Computed values

Ga4PAs3 (space group Amm2)
functional: r2SCAN
lowest optical phonon at the zone centre (negative if imaginary): 65.38 cm⁻¹
mean lattice thermal conductivity at 300 K: 36.51 W/(m K)
mean lattice thermal conductivity at 300 K with a single isotope of each element: 37.28 W/(m K)